[LAK on r2SCAN geometries] amorphous InGaZnO4 (a-InGaZnO4), In atom (bonded to 6 O; 3.23 Å from the defect) at interstitial H (charge -1; as a hydroxyl; nearest metals Ga at 2.6 Å, Zn at 2.6 Å, Zn at 2.8 Å, In at 2.9 Å and In at 3.1 Å) (remark: such values missed their lab check, which had only other elements; a learned potential made the glass; metals trap two of the electrons, and in HSE06 such forms are almost never as stable as charge +1): ¹¹⁵In nuclear quadrupole coupling constant (C_Q) = -194 MHz